First-principles data

Formula & Symmetry & System & Functional & Remark & Result & experiment \\
\hline
SrAs$_{2}$O$_{6}$ & P$\bar{3}$1m & hydrogen interstitial (H$_{\mathrm{i}}$), at the allowed chemical potentials that minimize its formation energy & r²SCAN with HSE06 band edges & - & formation energy at the VBM for charge state +1 -2.15 eV; formation energy at the VBM for charge state 0 2.57 eV; formation energy at the VBM for charge state -1 7.02 eV & - \\
wurtzite ZnO & P63mc & vacancy of O next to interstitial H & PBE0 & - & complex binding energy (positive if bound) for v$_{\mathrm{O}}^{+2}$ + H$_{\mathrm{i}}^{+1}$ -> (v$_{\mathrm{O}}$-H$_{\mathrm{i}}$)$^{+3}$ -0.66 eV & - \\
body-centered tetragonal In(110) surface & - & outermost layer In, subsurface In & r2SCAN & - & surface energy 0.39 J/m^2 & In (I4/mmm): mean surface energy 0.63 J/m² (generally measured just below melting point) \\
MgSiO$_{3}$ & Pbca & neutral missing oxygen atom (VO), 8c position, (x, y, z) = (0.17, 0.2, 0.72), oxygen-rich environment & r2SCAN & - & formation energy before geometry optimization 6.83 eV; variation of the total magnetic moment 0.0 μ_B & - \\
ordered ZnTe$_{0.5}$Se$_{0.5}$ & I$\bar{4}$2d & missing selenium atom (VSe) & HSE06 & further charges may be stable & (0/+2) defect level above the top of the valence band 1.03 eV; (0/+2) defect level below the bottom of the conduction band 1.25 eV; (−2/0) defect level above the top of the valence band 1.86 eV; (−2/0) defect level below the bottom of the conduction band 0.43 eV & - \\
antiperovskite La$_{3}$InN(110) surface & Pm$\bar{3}$m & outermost layer half a layer of La, subsurface LaInN & r²SCAN+rVV10 & - & isotropic part of the surface stress tensor (positive for tension) 1.3 N/m & - \\
zincblende AlP(100) surface & - & outermost layer half a layer of Al, subsurface P, from the bulk band edges & r2SCAN & - & ionisation energy 5.72 eV & - \\
CaLa$_{2}$Cu$_{2}$O$_{6}$(101) surface & I4/mmm & outermost layer CuO, subsurface O & r2SCAN & - & surface energy 1.08 J/m^2 & - \\
AgBS$_{2}$ & R3c & - & r2SCAN & - & formation energy from the elements -0.37 eV/atom & - \\
Ca$_{3}$Al$_{3}$SbSi$_{2}$O$_{14}$ & P321 & neutral missing silicon atom (VSi), Si-rich regime & r2SCAN & - & variation of the total magnetic moment 0.0 μ_B & - \\
ScAlO$_{3}$ perovskite(001) surface & - & outermost layer 2 O, subsurface O & r2SCAN & - & displacement of surface oxygen atoms away from the middle of the slab -0.13 Å & - \\
cubic Y$_{2}$O$_{3}$ & - & fluorine replacing oxygen complexed with hafnium replacing yttrium (FO–HfY) & r2SCAN & - & complex binding energy (positive if bound) for F$_{\mathrm{O}}^{+1}$ + Hf$_{\mathrm{Y}}^{+1}$ -> (F$_{\mathrm{O}}$-Hf$_{\mathrm{Y}}$)$^{+2}$ -0.40 eV; complex binding energy (positive if bound) for F$_{\mathrm{O}}^{-1}$ + Hf$_{\mathrm{Y}}^{+1}$ -> (F$_{\mathrm{O}}$-Hf$_{\mathrm{Y}}$)$^{0}$ 0.43 eV; complex binding energy (positive if bound) for F$_{\mathrm{O}}^{-1}$ + Hf$_{\mathrm{Y}}^{0}$ -> (F$_{\mathrm{O}}$-Hf$_{\mathrm{Y}}$)$^{-1}$ 0.22 eV; complex binding energy (positive if bound) for F$_{\mathrm{O}}^{-1}$ + Hf$_{\mathrm{Y}}^{-1}$ -> (F$_{\mathrm{O}}$-Hf$_{\mathrm{Y}}$)$^{-2}$ 0.23 eV & - \\
MgZn7O8 & Cm & Li on Mg's site, in the growth that favours it most & r²SCAN with HSE06 band edges & further charges may be stable & formation energy at the VBM for charge state +1 2.07 eV; formation energy at the VBM for charge state 0 1.51 eV; formation energy at the VBM for charge state -1 2.08 eV & - \\
YOF & P21/c & interstitial H & HSE06 & - & (−1/+1) defect level above the top of the valence band 3.93 eV; (−1/+1) defect level below the bottom of the conduction band 2.73 eV & - \\
Y$_{4}$Rh$_{9}$Ge$_{5}$(10$\bar{1}$1) surface & R$\bar{3}$m & outermost layer half a layer of Rh, subsurface Y, Rh and Y & r2SCAN & - & work function 3.56 eV & - \\
polar orthorhombic ZrO$_{2}$ & - & ruthenium replacing zirconium (RuZr) & r²SCAN with HSE06 band edges & - & N$_{unpaired}$ (q = -2) 0.00; N$_{unpaired}$ (q = -4) 0.00 & - \\